Simulation summary

a free-standing (-101) film of 8 cation layers cut from monoclinic (P21/c) Hf0.5Zr0.5O2, Hf and Zr in alternate planes, in-plane lattice relaxed, with areas as cut, bare by HSE06 on r2SCAN+rVV10 geometries (remark: not checked against measurements) -> surface energy (mean of both faces) 1.37 J/m2, energy relative to the bulk monoclinic (P21/c) phase 375.5 meV per cation, magnitude of the difference between its faces' vacuum levels 0.00 eV
freestanding HfO2 membrane with (211) faces and 5 cation layers, derived from the antipolar orthorhombic Pbca polymorph, pristine surface, indexed using lattice parameters 10.0, 5.2 and 5.0 Å by r2SCAN on r2SCAN+rVV10 geometries (remark: not checked against measurements) -> surface energy (mean of both faces) 1.38 J/m2, energy relative to the bulk monoclinic (P21/c) phase 428.4 meV per cation, energy of the crystal that it was cut from relative to the bulk monoclinic (P21/c) phase 44.1 meV per cation, magnitude of the difference between its faces' vacuum levels 0.00 eV
a free-standing (111) film of 10 cation layers cut from monoclinic (P21/c) ZrO2, bare by one-shot HSE06 on r2SCAN+rVV10 orbitals and geometries (remark: not checked against measurements) -> surface energy (mean of both faces) 1.24 J/m2, energy relative to the bulk monoclinic (P21/c) phase 191.5 meV per cation